Calculated properties

Formula	Space group	System	Functional	Remark	Result
Ba$_2$PbTiO$_6$	#25	-	PBE0	-	calculated band gap 2.11 eV
NbWSe$_2$Te$_2$	#156	-	optB88-vdW	-	bulk modulus 40 GPa
In$_2$GaAlO$_6$	#187	-1.6% uniaxial strain along [0001]	MACE-MPA-0+D3(BJ) (machine-learned potential)	-	energy relative to the unstrained cell 1.932 meV/atom; uniaxial stress, positive in tension -3.369 GPa
HfZr2N3	P-3m1	-2.4% uniaxial strain along [11-20]	PBEsol	-	volume 11.5 Å³/atom
Pb2Hg2SeSTe2	Pmm2	-	PBEsol	-	density 6.902 g/cm³; mean distance to the nearest neighbour 2.731 Å; lattice constant a 4.851 Å; lattice constant b 8.873 Å; lattice constant c 6.607 Å; mean distance from the Pb site to its 4 nearest neighbours 2.988 Å
ordered CsCl$_{0.5}$Br$_{0.5}$	#123	-1.5% biaxial strain in the (001) plane	r2SCAN	-	mean electron effective mass 0.47 m_e
MoS2	-	sheet, +0.8% biaxial strain in its plane	HSE06	-	calculated band gap 2.20 eV
In2PAs	Ima2	-	PBE+D3	doubtful: it includes the strain energy of another functional's geometry	formation energy -0.22 eV/atom
TlCd	P4/mmm	-	LDA	-	density of states within about 0.4 eV of the Fermi level 0.393 states/eV per atom; Drude plasma energy (mean over directions) 9.771 eV; Drude plasma energy (in the basal plane) 9.777 eV; Drude plasma energy (along c) 9.760 eV; resistivity times mean free path, ρλ (mean over directions) 7.482 10⁻¹⁶ Ω m²; resistivity times mean free path, ρλ (in the basal plane) 7.473 10⁻¹⁶ Ω m²
MnPtNi6	Pmm2	-	MACE-MPA-0 (machine-learned potential)	-	shear modulus (Hill average) 77.11 GPa; Young's modulus (Hill average) 203.7 GPa; Poisson's ratio (Hill average) 0.321; longitudinal speed of sound in a polycrystal 5.261 km/s; transverse speed of sound in a polycrystal 2.703 km/s; elastic Debye temperature 395.4 K
Co2C	Pnnm	-	PBE	-	density of states within about 0.2 eV of the Fermi level 0.925 states/eV per atom
Mg$_2$Ni$_3$P	#166	-	PBE	-	formation energy -0.49 eV/atom
ZnIn$_2$SnO$_6$	#148	-	SevenNet-l3i5 (machine-learned potential)	-	shear modulus (Hill average) 51.45 GPa; Young's modulus (Hill average) 135.4 GPa; elastic constant C11 227.5 GPa; elastic constant C12 113.9 GPa; elastic constant C13 67.44 GPa; elastic constant C33 172.9 GPa
MgCoO$_2$	#8	+1% biaxial strain in the (100) plane	PBE	-	longest distance from Co to its first shell of neighbours 2.013 Å; strain normal to the (100) plane -1.059 %
AlH3	R-3c	-2.4% biaxial strain in the (0001) plane, other dimensions held	PBE	without LO-TO splitting	highest zone-center phonon frequency 1981 cm-1
Cs2YAgF6	Fm-3m	+4.5% biaxial strain in the (110) plane, other dimensions held	PBE	without LO-TO splitting	highest zone-center phonon frequency 429 cm-1